- CaMgCu [Pbcm], Al substituting for Mg, 1 in 8: HSE06 (remark: doubtful: it includes the strain energy of another functional's geometry) substitution energy -0.40 eV
- tetragonal diplatinum silicide [I4/mmm], rhenium incorporated on the silicon sublattice, site fraction 1/8: MACE-MPA-0 (machine-learned potential) (remark: doubtful: it relaxed to a cell whose proportions differ from the given one's by over 8%) substitution energy 3.74 eV
- Ba2ZrSnO6 [I4/mmm], S substituting for O, 1 in 18: BLYP (remark: doubtful: it includes the strain energy of another functional's geometry) substitution energy 3.74 eV
- WCoGe [P31m], As substituting for Ge (9-fold site), 1 in 9: MACE-MPA-0 (machine-learned potential) substitution energy 0.02 eV
- MgZn2-type Zn2Ti, gallium incorporated on the zinc sublattice (12-fold site), site fraction 1/24: PBEsol substitution energy -0.40 eV
- monoclinic ZnPd7Sb2As2 [C2/m], aluminum incorporated on the zinc sublattice, site fraction 1/4: PET-OMat-S (machine-learned potential) substitution energy -1.17 eV
- tetragonal Ga3Au4La2Sb [P-4m2], arsenic incorporated on the antimony sublattice, site fraction 1/4: r2SCAN substitution energy -0.03 eV
- orthorhombic In4Zn3AgBa2 [C222], cadmium incorporated on the indium sublattice (site 2 of 3), site fraction 1/12: HSE06 substitution energy 0.28 eV
- TaSe2 [P-6m2], Na substituting for Ta (site 3 of 3), 1 in 12: r²SCAN+D3(BJ)-ATM substitution energy 1.98 eV
- orthorhombic AlGa2InIrCa [Pmma], sodium incorporated on the calcium sublattice, site fraction 1/4: r2SCAN substitution energy 1.34 eV
- SrCaCu2As2 [P-3m1], Si substituting for As, 1 in 8: r2SCAN substitution energy 1.45 eV
- hexagonal AlTa2HfC2 [P6_3/mmc], germanium incorporated on the carbon sublattice, site fraction 1/16: r²SCAN+SOC (remark: doubtful: it includes the strain energy of another functional's geometry) substitution energy 4.53 eV
- ScPtGaAl [Cmc21], Ge substituting for Al, 1 in 8: HSE06 (remark: doubtful: it includes the strain energy of another functional's geometry) substitution energy 0.29 eV
- monoclinic CaSrBa2Te4 [P2/m], antimony incorporated on the tellurium sublattice (next to 3 Ba, 2 Ca and 1 Sr), site fraction 1/16: PBEsol substitution energy 2.44 eV
- Y5Si3 [P63/mcm], Ba substituting for Y (15-fold site), 1 in 20: r2SCAN substitution energy 1.76 eV
- hexagonal SnMn3, gold incorporated on the tin sublattice, site fraction 1/6: TM (remark: doubtful: it includes the strain energy of another functional's geometry) substitution energy 0.98 eV
- beta-tellurium monoiodide [C2/m], bismuth incorporated on the tellurium sublattice (5-fold site), site fraction 1/12: r²SCAN+D3(BJ) substitution energy -0.16 eV
- tetragonal GaPdRhTi [I-4m2], tin incorporated on the gallium sublattice, site fraction 1/8: PET-MAD-S 1.6 (machine-learned potential) substitution energy 0.62 eV
- BaSrMg2Bi4 [I4mm], Sb substituting for Bi (site 2 of 3), 1 in 20: vdW-DF (remark: doubtful: it includes the strain energy of another functional's geometry) substitution energy -0.37 eV
- rhombohedral Zn5Cd2S5Se2 [R3m], chlorine incorporated on the sulfur sublattice (site 4 of 5), site fraction 1/15: HSE06 (remark: doubtful: it includes the strain energy of another functional's geometry) substitution energy 1.28 eV
- monoclinic Hg2MgTe3 [Cm], selenium incorporated on the tellurium sublattice (next to 2 Hg and 2 Mg), site fraction 1/18: AM05 (remark: doubtful: it includes the strain energy of another functional's geometry) substitution energy -0.46 eV
- corundum-type In2O3 [R-3c], Ca substituting for In, 1 in 16: r²SCAN+rVV10 substitution energy -0.47 eV
- FeB [Cmcm], Mo substituting for Fe, 1 in 12: PBEsol (remark: doubtful: two programs disagree under PBEsol) substitution energy 0.57 eV
- NaCl-type scandium monosulfide, niobium incorporated on the scandium sublattice, site fraction 1/16: r²SCAN+rVV10 (remark: doubtful) substitution energy 2.89 eV